r²SCAN+rVV10 gives a surface Zn atom (bonded to 2 F and O, and to Cl of the adsorbate; 1.2 Å below the adsorbate-free surface's top heavy atom) beside reacted SiMe3Cl (split into C3H9Si (on F) and Cl (on Zn)) on fluorinated wurtzite ZnO(10-10), with 11.9 F per nm² (coverage 0.75 per nm²) (remark: the surface is metastable, as it has a lower form; other products may be lower) a shortest bond length Zn-F of 1.93 Å, a longest bond length Zn-F of 2.16 Å, a bond length Zn-O of 2.03 Å and a bond length Zn-Cl (to the adsorbate) of 2.33 Å.